Crystal, Symmetry, Functional, Result
Na2ZnS2, P-4m2, r²SCAN, D_calc 3.01 g/cm³; energy relative to competing phases 66 meV atom⁻¹; cohesive energy E_c 3.02 eV per atom
ordered K0.5Na0.5C, P63/mmc, r²SCAN, D_calc 1.75 g/cm³; cohesive energy E_c 4.15 eV per atom